revPBE+D3(BJ) gives Al5InAs5P (#8) (remark: doubtful: it includes the strain energy of another functional's geometry) an energy of mixing from Al5InP6 and Al5InAs6 in the Cm structure of -0.121 meV/atom.